Within r²SCAN, cubic RhCo$_{3}$P [Pm$\bar{3}$m, no. 221] is found to have a magnetic moment per atom of 1.17 μB per atom. trigonal SnB$_{2}$O$_{3}$F$_{2}$ [P31m, no. 157] was studied in PBEsol, where its min. optical phonon freq. at Γ (imag. as negative) equals 117.3 1/cm, its average high-frequency dielectric constant equals 3.498, its n$_{∞}$ (orientational average) equals 1.870 and its linear birefringence (e-ray index minus o-ray index) equals -0.018. tetragonal ordered IrGa$_{0.2}$Al$_{0.8}$ [P4/mmm, no. 123] (+1.5% shear, axes [110] and [001]) was studied in CHGNet 0.3.0 (machine-learned potential), where its strain energy per atom equals 0.711 meV/atom and its shear stress component equals 1.054 GPa. Within optB88-vdW, trigonal Zr$_{6}$Ge$_{2}$N [P$\bar{3}$1m, no. 162] ((11$\bar{2}$0)-plane biaxial strain: +2%) is found to have a calculated energy band gap of 0.00 eV.